Ba2N (R-3m, No. 166), (0001)-oriented surface by r2SCAN+rVV10 => γ_surf 0.38 J/m²
SrSn3Se4 (R-3m, No. 166), (01-15)-oriented surface by r2SCAN => γ_surf 0.21 J/m²
La3Cu2Si3 (Cmcm, No. 63), (001)-oriented surface by r2SCAN => γ_surf 0.95 J/m²
Mg16Hf7TcO32 (C2/m, No. 12), (100)-oriented surface by r2SCAN => γ_surf 1.17 J/m²
GaAlSe3 (Cc), (100) surface by r2SCAN => γ_surf 0.48 J/m²
Ca8Mg8SiO4(AsO4)7F8 (C2, No. 5), (110)-oriented surface by r2SCAN => γ_surf 1.03 J/m²
P4S5 (P21/m), (120) surface by r2SCAN+rVV10 => γ_surf 0.17 J/m²
Zr2ZnGa2 (P4/mbm, No. 127), (201)-oriented surface by r2SCAN => γ_surf 1.62 J/m²
LaMg2ZnP3 (P63/mmc, No. 194), (10-10)-oriented surface by r2SCAN => γ_surf 0.74 J/m²
RuAuSb6 (C2/m, No. 12), (100)-oriented surface by r2SCAN+rVV10 => γ_surf 0.78 J/m²
La4N3F (Cmmm, No. 65), (130)-oriented surface by r2SCAN+rVV10 => γ_surf 1.12 J/m²
Sc3MoO6 (R-3), (10-11) surface by r2SCAN (remark: may be polar) => γ_surf 1.61 J/m²
Li4Ni3Ti5O16 (P1), (101) surface by r2SCAN+U+rVV10 (remark: may be polar) => γ_surf 1.32 J/m²
Ge15RuTe8Se8 (P1), (103) surface by r2SCAN (remark: may be polar) => γ_surf 0.24 J/m²
NiAs-type RhTe, (11-20)-oriented surface by r2SCAN+rVV10 => γ_surf 0.69 J/m²
Cu2BeSiSe4 (I-42m, No. 121), (102)-oriented surface by r2SCAN => γ_surf 0.44 J/m²
La2Y2O (P4/mmm, No. 123), (001)-oriented surface by r2SCAN+rVV10 => γ_surf 1.13 J/m²
Cu2Al2TeSe3 (C2, No. 5), (11-1)-oriented surface by r2SCAN+rVV10 => γ_surf 0.56 J/m²
V2Ni21B6 (Fm-3m), (311) surface, no spin by r2SCAN => γ_surf 2.71 J/m²
Pd4Pt4Cd (I4/mmm, No. 139), (110)-oriented surface by r2SCAN => γ_surf 1.77 J/m²
Ti3Ta2C4 (C2/m, No. 12), (20-3)-oriented surface by r2SCAN => γ_surf 2.17 J/m²
InAsSe (P21/m, No. 11), (100)-oriented surface by r2SCAN+rVV10 => γ_surf 0.21 J/m²
K2Ca(SeO3)2 (R-3m, No. 166), (10-11)-oriented surface by r2SCAN+rVV10 => γ_surf 0.41 J/m²
C14 Laves phase ZrRu2, (10-12)-oriented surface by r2SCAN => γ_surf 2.52 J/m²
K(HF)(H2PO4) (P21/c, No. 14), (010)-oriented surface by r2SCAN => γ_surf 0.21 J/m²
Tb3Pt2In3 (P-62m, No. 189), (11-21)-oriented surface by r2SCAN => γ_surf 1.10 J/m²
Ag2In2SeS3 (C2, No. 5), (11-1)-oriented surface by r2SCAN+rVV10 => γ_surf 0.54 J/m²
Ca2Zn5Si (Cmcm, No. 63), (130)-oriented surface by r2SCAN => γ_surf 1.01 J/m²
CuAsSe (Pnma, No. 62), (010)-oriented surface by r2SCAN => γ_surf 0.44 J/m²
Ag2CdSnTe2Se2 (Fmm2), (001) surface by r2SCAN+rVV10 => γ_surf 0.33 J/m²
TiCoGe (P-62m, No. 189), (10-11)-oriented surface by r2SCAN => γ_surf 2.08 J/m²
Mg2HgS3 (Fdd2), (010) surface by LDA => γ_surf 0.55 J/m²